DFT results

Within DFT (r2SCAN), a Zn atom (with a share of the trapped electrons; neighbours O at 2.05, 2.07 and 2.12 Å; nearest metal Zn at 2.38 Å; 1.41 Å from the defect) at an O vacancy with one H 4.0 Å away (charge -1; as H on metal; the missing O was bonded to 1 Ga and 2 Zn; the metals nearest to the vacant site are Zn at 1.4 Å, Zn at 1.7 Å, Ga at 2.1 Å, Ga at 3.1 Å and Zn at 3.2 Å) in amorphous gallium-zinc oxide (1:2 Ga:Zn) (remark: not checked against measurements; a learned potential made the glass; metals trap two of the electrons, and in HSE06 such forms are almost never as stable as charge +1; without the cell's charged background, about 0.2 eV higher per unit of positive charge; with the core hole its sign may differ) is found to have an initial-state ΔBE(Zn 1s) vs. the Zn mean in the defect-free film of 0.52 eV and an initial-state Zn 1s core-level binding energy shift relative to the same atom in the defect-free structure of 0.64 eV.
Within DFT (r2SCAN), a Zn atom (bonded to 4 O; 3.90 Å from the defect) at an O vacancy with two H 4.1 and 4.2 Å away (charge 0; as two H on metals; the missing O was bonded to 4 In; the metals nearest to the vacant site are In at 2.3 Å, In at 2.6 Å, In at 2.6 Å, In at 2.8 Å and Zn at 3.0 Å) in amorphous indium-zinc oxide (1:2 In:Zn) (remark: not checked against measurements; a learned potential made the glass; with the core hole its sign may differ) is found to have an initial-state ΔBE(Zn 1s) vs. the Zn mean in the defect-free film of 0.12 eV and an initial-state Zn 1s core-level binding energy shift relative to the same atom in the defect-free structure of 0.01 eV.